LaAgGaAl2 intermetallic in No. 44
functional: DFT (r2SCAN)
abs. cross section per particle volume (small sphere in water, 400–700 nm): 13 μm²/μm³
abs. cross section per particle volume (small sphere in water, 700–1350 nm): 4.7 μm²/μm³

MnNi9Ga2 in P4/mmm
functional: DFT (r2SCAN)
resistivity–mean free path product along the worst axis: 13.4 ×10⁻¹⁶ Ω m²
spin polarization of the current: 47 %

Mn3Cr(PO4)6 in No. 146
functional: r2SCAN+U
electron DOS effective mass: 6.6 m_0
300 K effective density of conduction-band states N_C: 4.2e+20 per cm³
energy difference from the first conduction band to the next with the same spin: 0.00 eV
exchange splitting between the conduction band minima of the two spin channels: 1.11 eV
m_h: 9.8 m_0
hole density-of-states effective mass: 11 m_0

Ca2Ir2GaAl intermetallic in No. 72
functional: DFT (r2SCAN)
remark: metallic, and in good metals electrons carry most of the heat
B/G: 2.56
compressional wave velocity: 3.98 km/s
transverse speed of sound: 2.02 km/s
mean sound speed: 2.26 km/s
Debye temperature θ_D: 247 K
κ_L,min: 0.60 W m-1 K-1

PdPt2B in Pnma
functional: DFT (r2SCAN)
plasma frequency: 4.48 eV
rms electron group velocity at E_F: 5.03 ×10⁵ m/s
product of electrical resistivity ρ and carrier mean free path λ: 13.0 ×10⁻¹⁶ Ω m²
lowest plasma frequency ω_p: 3.41 eV
maximum plasma frequency: 5.21 eV
product of bulk resistivity and mean free path (ρ_0λ) along the optimal axis: 9.58 ×10⁻¹⁶ Ω m²

NiAuBi3 intermetallic in No. 11
functional: r2SCAN+rVV10
volume: 24.4 Å3/atom

InGa2Sb3 in Cc
functional: r2SCAN+rVV10
hole effective mass at 2° from the c* axis: 0.24 m_0
hole band mass in a direction inclined at 2° to [100]: 0.33 m_0
m_h* (∥ b): 0.37 m_0

Ti5AuSb3 in P63/mcm
functional: DFT (r2SCAN)
L*: 72
CIELAB a*: 2
CIE b*: 5
C*: 6

potassium silver iridium fluoride (KAg2IrF8) in No. 10
functional: DFT (r2SCAN)
resistivity–mean free path product along the worst axis: 903 ×10⁻¹⁶ Ω m²
spin polarization of the current: -100 %

La4Rh2Pd intermetallic in No. 122
functional: DFT (r2SCAN)
reflectance trough wavelength: 460 nm
reflectance at the dip minimum: 50 %

Pb4ZrSb3O13 in R3m
functional: DFT (r2SCAN)
density of states at the Fermi energy including spin-orbit interaction: 0.14 per eV per atom

potassium neptunium zirconium sulfide (K4Np3ZrS8) in No. 166
functional: r2SCAN+rVV10
largest local spin moment inside an integration sphere: 3.64 μB